DFT results

B1WC gives tetragonal Cd2SeTe in P-4m2 a computed E_g of 1.25 eV.
DFT-HSE06 predicts that triclinic AlInZnSeTe3 in P1 has a lowest ω_opt(Γ) (< 0 if imaginary) of 60.31 cm-1.
rVV10 gives trigonal Sn3Se4Te2 in P-3m1 a C33 of 18.93 GPa, a C44 of 8.54 GPa and a Voigt-Reuss-Hill Poisson ratio ν_VRH of 0.321.
HSE03 predicts that rhombohedral MgGe2Zn4O7 in R3m has a computed minimum vertical band gap of 1.219 eV.
DFT-PBEsol predicts that Pt5In in P-62m (-1.6% biaxial strain in the (0001) plane) (remark: without LO-TO splitting) has a top zone-centre optical mode of 188 cm-1.
r²SCAN+D3(BJ)-ATM gives CsLuS2 in P63/mmc (remark: without LO-TO splitting) a top zone-centre optical mode of 293 cm-1.
DFT-PBEsol gives tetragonal Nb-Mo-Co compound Nb2MoCo in P4/mmm (uniaxial strain ε = +3.6% along [001]) an electronic DOS in a window of about ±0.2 eV centered on the Fermi energy of 0.912 states/eV per atom, an average Fermi velocity of 2.952 10⁵ m/s, an electron spin polarization in an energy window around E_F of 17.38 %, a maximum site-projected spin moment of 0.997 Bohr magnetons, a total energy per atom referenced to zero strain of 14.49 meV/atom and a stress along the uniaxial loading direction (positive for tension) of 8.176 GPa.
DFT-r2SCAN predicts that orthorhombic strontium antimonide SrSb in Immm has a lowest ω_opt(Γ) (< 0 if imaginary) of 53.07 cm-1.
DFT-HSE06 gives rhombohedral gold tin antimonide Au2SnSb in R-3m (biaxially strained by +1.5% in the (11-20) plane) (remark: without LO-TO splitting) a top zone-centre optical mode of 120 cm-1.
optB88-vdW predicts that tetragonal cesium palladium hydride Cs2PdH4 in P4_2/mnm (uniaxial strain ε = +1.2% along [001]) has an atomic volume of 23.6 A^3/atom.
PET-MAD-S 1.6 (machine-learned potential) predicts that tetragonal sodium mercury fluoride Na2HgF5 in P4/mmm has an atomic volume of 17.8 A^3/atom.
DFT-PBEsol gives trigonal BeSrSbH in P3m1 a bulk elastic modulus of 53 GPa.
PET-OMAD-S (machine-learned potential) predicts that LaSn3P4 in Pm-3m has a Debye temperature from elastic wave velocities of 231.2 K.
DFT-r2SCAN gives monoclinic gallium aluminum nitride GaAl3N4 in C2/m (under 8 GPa pressure) a distance from Ga to its farthest first-shell neighbor of 2.059 angstrom and a dilatation ΔV/V of -2.764 %.
PET-MAD-S 1.6 (machine-learned potential) gives tetragonal Sr-Pd-Au-Ag compound SrPdAuAg in I-4m2 an E_form of -0.36 eV per atom.
DFT-PBEsol predicts that ZrZnAg in P4/nmm has a C33 of 140.8 GPa, a C44 of 60.55 GPa, a direction-averaged ω_p of 4.669 eV, a ħω_p,ab of 4.758 eV, a ħω_p,c of 4.486 eV and an orientationally averaged ρλ figure of merit of 11.48 10⁻¹⁶ Ω m².